Formula; Symmetry; System; Method; Remark; Surface energy [J/m2]
ZrTa8Nb2; C2/m; (001) surface, 7.1 Å film; PET-MAD-S 1.6 (machine-learned potential); -; 2.78
ScZr2Zn6; P6/mmm; (10-10) surface, 12.8 Å thick film; r2SCAN+rVV10; -; 2.05
TiNi2Al; Fm-3m; (110) surface, 8.2 Å thick film; r2SCAN+rVV10; doubtful: it includes the strain energy of another functional's geometry; 2.23
BaUTe4; C2/m; (100) surface, 12.3 Å thick film; DFT-PBEsol; -; 0.43